Computed values

crystal, symmetry, method, remark, result
Ti₃AlN (110) grown on CaIn₂P₂ (101̄0), -, r2SCAN+rVV10, -, shortest distance across 2.33 Å; interface dipole 0.192 eV
"Rh₂P (100) grown on LaMg (100), fit 3", -, r2SCAN+rVV10, -, work of separation 4.16 J/m²; shortest distance across 2.73 Å; contact potential 2.04 eV
cubic ZnS (110) grown on B₆As (101̄1), -, r2SCAN+rVV10, -, shortest distance across 1.93 Å; interface dipole -1.22 eV
Na (110) grown on RuAl (110), -, r2SCAN+rVV10, -, work of separation 1.45 J/m²; shortest distance across 2.86 Å; contact potential -1.87 eV
HgCdTe₂ (100) [zincblende (110)]/SrTiO₃ (110) interface, -, r2SCAN+rVV10 with HSE06 band edges, -, valence offset (film less substrate) 2.41 eV; conduction offset (film less substrate) -0.495 eV
cubic CdS (110) grown on Ca₃SnO (110), -, r2SCAN+rVV10, -, work of separation 1.29 J/m²; shortest distance across 2.57 Å; interface dipole 2.31 eV
Sc₂S₃ (001)/Bi₂Sn₂O₇ (110) interface, -, r2SCAN+rVV10 with HSE06 band edges, -, valence offset (film less substrate) 1.11 eV; conduction offset (film less substrate) -0.469 eV
"Cu (111) grown on SrGeTeO₆ (112̄2), fit 2", -, r2SCAN+rVV10, this method failed a lab check: work of separation, work of separation 1.26 J/m²
I-42d ZnGeP2(101) on Fd-3m Ge(110), -, r2SCAN+rVV10 with HSE06 band edges, -, valence offset (film less substrate) -0.933 eV; conduction offset (film less substrate) 0.263 eV
PdHg (101) grown on ZnSnF₆ (112̄0), -, r2SCAN+rVV10, -, shortest distance across 2.44 Å; interface dipole -1.01 eV
Ag (111) grown on In₂Ge₂O₇ (010), -, r2SCAN+rVV10, this method failed a lab check: work of separation, work of separation 1.24 J/m²
rhombohedral Ba₄O₃, No. 166, r2SCAN meta-GGA, -, density 5.40 g/cm³; energy above competing phases 57 meV/atom; cohesive energy 4.70 eV/atom; states at Fermi level 0.40 per eV per atom
HfN (100) grown on α-W (100), -, r2SCAN+rVV10, -, work of separation 6.63 J/m²; shortest distance across 2.19 Å; contact potential -2.03 eV
vertical InOCl/SiH heterostructure of monolayers, -, HSE06 with r2SCAN's spin-orbit shift, -, calculated lower sheet's gap 2.91 eV; calculated upper sheet's gap 4.25 eV
BaAg₂ (112)/LaYO₃ (001), -, r2SCAN+rVV10 with HSE06 band edges, this method failed a lab check: a barrier's change between two metals on one substrate, electron barrier 2.79 eV; hole barrier 3.57 eV
"Ac (111) grown on PtCoO₂ (0001), fit 3", -, r2SCAN+rVV10, -, work of separation 5.17 J/m²; shortest distance across 2.63 Å; contact potential -2.06 eV
CaGeN₂ (110) grown on CaZnF₄ (001), -, r2SCAN+rVV10, -, work of separation 1.68 J/m²; shortest distance across 1.92 Å; interface dipole -1.19 eV
Zr₃Al₃C₅ (0001)/cubic C (111), -, r2SCAN+rVV10 with HSE06 band edges, this method failed a lab check: a barrier's change between two metals on one substrate, electron barrier 4.50 eV; hole barrier 0.809 eV
tetragonal Ti₂C, No. 136, r2SCAN meta-GGA, -, density 4.54 g/cm³; energy above competing phases 20 meV/atom; cohesive energy 6.39 eV/atom; states at Fermi level 0.62 per eV per atom
CaZnF₄ (001) grown on InGaN₂ (010) [wurtzite (10-10)], -, r2SCAN+rVV10, -, work of separation 1.17 J/m²; shortest distance across 1.99 Å; interface dipole -0.392 eV
Cr on InAlP2(110), -, r2SCAN with HSE06 band edges, this method failed a lab check: a barrier's change between two contacts on one III–V crystal; this method failed a lab check: a barrier's change between two nitrides or other such compounds on Si or Ge, electron barrier 0.785 eV; hole barrier 1.45 eV
Ru3Pt on amorphous ZrO2, -, r2SCAN with HSE06 band edges, a learned potential made the glass; doubtful, hole barrier 3.27 eV
InₓAl₁₋ₓAs (x = 0.25)/AlₓGa₁₋ₓAs (x = 0.75) heterojunction on In₀.₇₅Ga₀.₂₅P(110), -, HSE06 with spin–orbit coupling, -, electron barrier from the first layer into the second 0.00878 eV; hole barrier from the first layer into the second -0.0510 eV; calculated first layer's gap 1.94 eV; calculated second layer's gap 1.90 eV
tetragonal GdCuAs₂(101), No. 129, r2SCAN meta-GGA, -, surface energy 1.04 J/m2